{"formula": "MgPt7Sb2", "sg": "I4/mmm, tetragonal", "xc": "r2SCAN", "Mg-site Vzz [×10²¹ V/m²]": -0.15, "EFG asymmetry (Mg)": 0.00, "size of the Mg NMR quadrupolar coupling CQ [MHz]": 0.729, "highest-frequency Mg NQR line [MHz]": 0.219, "Sb-site Vzz [×10²¹ V/m²]": -3.51, "EFG asymmetry (Sb)": 0.00}
{"formula": "AlBa2Sn4Zn3", "sg": "P-4m2, tetragonal", "xc": "r2SCAN", "shear modulus G [GPa]": 29.1, "E [GPa]": 73.2, "Poisson's coefficient ν": 0.26, "D_calc [g cm⁻³]": 6.21, "bulk modulus B [GPa]": 50.3, "A^U": 0.91}
{"formula": "Al16Pt7Zr6", "sg": "Fm-3m, cubic", "xc": "r2SCAN", "Zr-site Vzz [×10²¹ V/m²]": 4.67, "EFG asymmetry (Zr)": 0.00, "size of the Zr NMR quadrupolar coupling CQ [MHz]": 19.9, "highest-frequency Zr NQR line [MHz]": 5.97}
{"formula": "N2SnY3", "sg": "P6_3/mmc, hexagonal", "xc": "r2SCAN", "intensity reflection coefficient at 450 nm [%]": 40, "intensity reflection coefficient at 550 nm [%]": 46, "intensity reflection coefficient at 633 nm [%]": 53, "intensity reflection coefficient at 650 nm [%]": 54}